When Pd₈Cu₂Au₃ (P2/m, no. 10) is calculated with r2SCAN, the mean Bader basin volume (Pd) is 15.9 Å³, the mean Bader basin volume (Cu) is 10.9 Å³ and the mean Bader basin volume (Au) is 17.2 Å³.